Simulation summary

compound & system & method & remark & oxygen-17 quadrupolar coupling C_Q [MHz] & asymmetry parameter of the nuclear quadrupole interaction \\
\hline
InGaZnO4 (amorphous, low density, 5.24 g/cm³) & O atom (bonded to 1 In, 1 Ga and 1 Zn at 1.85 to 2.14 Å), sample 1, generated by quenching, no defect introduced & r2SCAN & such values missed their lab check; a learned potential made the glass & 3.74 & 0.53 \\